At the PBE level, the (110) surface of Ru3Ni [Pmmm] (4.3 Å film) shows a DOS near EF (about ±0.2 eV) of 1.221 states/eV per atom.
According to LDA, a neutral oxygen vacancy defect (2-fold site) in a sheet of ordered Mg0.5Zn0.5H2O2 (20-atom cell, chemical potentials of the pure elements) (remark: doubtful: it includes the strain energy of another functional's geometry) has a formation energy of 4.11 eV.